First-principles data

crystal; symmetry; system; theory; remark; pair interaction energy E_int (negative values indicate attraction) [eV]
Tl2Cd4Ag2S7Cl; Cm; far configuration; DFT-LDA; doubtful: it includes the strain energy of another functional's geometry; -0.134
Ti2Hf2Pb4SeO11; P1; intermediate pair; PET-OMat-S (machine-learned potential); -; -0.974
Ir4Ca4SO13; P1; small pair separation; HSE06 hybrid DFT; doubtful: it includes the strain energy of another functional's geometry; -0.512
Al5Ga2SiP2Sb6; P1; far configuration; r2SCAN meta-GGA; doubtful: the reference from which the result counts may be unsound; -0.145
Sc3Ir6Al2Ga19; C2; close pair; DFT (PBEsol); doubtful: the cells may differ in a second way, such as a distortion that only some of them made, so their differences needn't come from the stated change; -0.305
Al7Au16Ge; Fmmm; small pair separation; r2SCAN meta-GGA; doubtful: the cells may differ in a second way, such as a distortion that only some of them made, so their differences needn't come from the stated change; -0.127
ordered Ca2Pt4Al2.5Ga0.5Si; Cmm2; far configuration; HSE06 hybrid DFT; doubtful: it includes the strain energy of another functional's geometry; 0.001
Ga6In6PN9As2; P3m1; far configuration; r²SCAN+rVV10; -; 0.417
Al9Ga13In2N15P9; P31m; far configuration; r²SCAN+SOC; doubtful: it includes the strain energy of another functional's geometry; -1.271
ordered PtSe1.4S0.2Te0.4; P-1; small pair separation; PET-MAD-S 1.6 (machine-learned potential); doubtful: it includes the strain energy of another functional's geometry; 0.003
PbMg5Ge6O18; P1; small pair separation; DFT-LDA; doubtful: it includes the strain energy of another functional's geometry; -0.717
ordered W2SnTe0.5S3.5Se2; P1; far configuration; SOGGA11; doubtful: it includes the strain energy of another functional's geometry; 0.143
Ga10Al6PSe13S2; P3m1; middle pair; DFT-LDA; doubtful: it includes the strain energy of another functional's geometry; -0.498
Ag4Zn2Sn2S2Te5I; P1; middle pair; r²SCAN+D3(BJ); doubtful; -0.354
ordered In0.25Al0.125Ga0.625As0.75Sb0.25; P3m1; intermediate pair; DFT (PBEsol); -; -0.152
Co7AlSi8; P1; small pair separation; PET-OMat-S (machine-learned potential); -; 0.285
Sc6Te5BrS6; Imm2; intermediate pair; r2SCAN meta-GGA; doubtful; 0.019
Al25Te2P27; Imm2; intermediate pair; DFT (PBEsol); doubtful; -0.097
Mo3Sc15N16F2; P-1; small pair separation; r²SCAN+SOC; doubtful: it includes the strain energy of another functional's geometry; 0.661
Mo6S7Br; P1; small pair separation; BEEF-vdW; doubtful: it includes the strain energy of another functional's geometry; 0.542
ordered In7.5Ga4.5Te6Se5As; Cm; far configuration; DFT-LDA; doubtful: it includes the strain energy of another functional's geometry; -0.157
Al6BeP2As5; C2; far configuration; GFN1-xTB (tight binding); doubtful: it includes the strain energy of another functional's geometry; -0.016
In6Ga12As3Bi2Sb13; P31m; middle pair; TPSS; doubtful: it includes the strain energy of another functional's geometry; -0.054
Ga16Cd2Ag18Ca9; Cm; intermediate pair; DFT (PBEsol); doubtful; 0.027